Computed values

The (20-1) surface of Gd4Ga2O9 (P21/c) was studied in DFT-r2SCAN, where its surface energy equals 1.15 J/m². Within DFT-r2SCAN, the (170) surface of TmAuAl2 (Cmcm) is found to have a surface energy of 1.45 J/m². Within DFT-r2SCAN, the MnPd7(111) surface (Fm-3m, cubic) is found to have a surface energy of 1.54 J/m². the PrCu2Ge2(103) surface (I4/mmm, tetragonal) was studied in DFT-r2SCAN, where its surface energy equals 1.04 J/m². the Zr2NbGe2(201) surface (P4/mbm, tetragonal) was studied in DFT-r2SCAN, where its surface energy equals 1.97 J/m². Within DFT-r2SCAN, the ZrMoSi(102) surface (Pnma, orthorhombic) is found to have a surface energy of 2.56 J/m². the In2TeO6(11-21) surface (P321, trigonal) was studied in DFT-r2SCAN (remark: may be polar), where its surface energy equals 1.30 J/m². the Ba(O2)2(101) surface (P-1, triclinic) was studied in DFT-r2SCAN (remark: perhaps lowered by a distortion), where its surface energy equals 0.31 J/m².